Computed values

| Crystal | Symmetry | Method | Result |
|---|---|---|---|
| ZrThAs2 | R-3m | DFT-r2SCAN | shear modulus 52 GPa; Young's modulus 135 GPa |
| CaIrIn4 | Pmma | DFT-r2SCAN | volume 23 Å³/atom |